{"compound": "zinc-blende BN", "system": "Cr at the B position (Cr_B), q = +1, spin state 2S = 2", "method": "DFT (r2SCAN)", "displacement of Cr from the lattice site [Å]": 0.00}
{"compound": "clean monoclinic HfO₂(1̄11) slab", "system": "surface Hf atom (bonded to 6 O, and to F of the adsorbate; 1.1 Å below the adsorbate-free surface's top heavy atom) beside intact adsorbed hexafluoroacetylacetone (enol), adsorbed at an areal density of 0.76/nm²", "method": "r²SCAN ΔSCF on r²SCAN+rVV10 geometries", "remark": "its lab check passed, but had no case like this; its calibration, in a metal, may not carry over; at best metastable, as a reacted form is lower; less sure for a transition metal in a compound", "core-level Hf 4f7/2 binding energy (from the vacuum level of the adsorbate-free surface, calibrated to one measured line) [eV]": 21.72}
{"compound": "one Si atom filling a monovacancy 2.5 Å beneath the Cu(110) surface", "method": "rev-vdW-DF2", "height of Si above the clean surface's top atoms [Å]": -2.51, "displacement of Si from the lattice site [Å]": 0.03, "distance from Si to the nearest Cu [Å]": 2.47, "Bader charge of Si [e]": 0.18, "largest displacement of a host atom [Å]": 0.03}
{"compound": "SnO₂ (P42/mnm) with a substitutional antimony concentration of 1.7×10²¹ cm⁻³ (6.25% of the tin positions)", "system": "neutral dopants on a regular lattice, r2SCAN cell of the dopant-free crystal, SOC off", "method": "DFT (r2SCAN)", "remark": "not checked against measurements", "number of free electrons per dopant": 1}
{"compound": "Si(100)(2×1)-H (one H atop each dimer atom) with 3.4 F per nm² substituted for H", "system": "A = 1.18 nm² per surface cell", "method": "HSE06//r²SCAN+rVV10", "remark": "r2SCAN+rVV10 missed its lab check on level shifts", "highest occupied level of the slab's upper half (relative to vacuum) [eV]": -6.25, "lowest unoccupied level of the slab's upper half (relative to vacuum) [eV]": -4.47}
{"compound": "TiSi2", "space_group": "Fddd", "system": "neutral Si vacancy, removed Si referred to the pure element", "method": "PBEsol on rescaled r²SCAN geometries", "remark": "not checked against measurements", "formation energy [eV]": 2.92}
{"compound": "wurtzite-type GaN with scandium substituted on 33.3% of the cation sites", "system": "cell and ions relaxed to zero stress, one Ga₃₂Sc₁₆N₄₈ SQS cell, single ferroelectric domain", "method": "hybrid DFT (HSE06)", "remark": "the same calculation in r2SCAN+rVV10 missed its lab check", "piezoelectric constant d33 [pm/V]": 11.5, "piezoelectric constant d31 [pm/V]": -4.5, "piezoelectric constant d15 [pm/V]": -2.9, "piezoelectric constant d33,f of a clamped film (along c) [pm/V]": 6.92}
{"compound": "AuCu3-type YSn3", "space_group": "Pm-3m", "method": "DFT (PBEsol)", "remark": "not checked against measurements; the phonons aren't converged", "electron-phonon coupling constant λ": 0.994, "transport electron-phonon coupling constant λ_tr": 1.03, "logarithmic average phonon energy ω_log [meV]": 8.16}